Cs<sub>6</sub>Na<sub>2</sub>Te in Fm-3m / DFT-PBE / average volume per atom 87.9 Å³ per atom
CsLa<sub>2</sub>BiO<sub>6</sub> in F-43m / DFT-r2SCAN / average volume per atom 17.1 Å³ per atom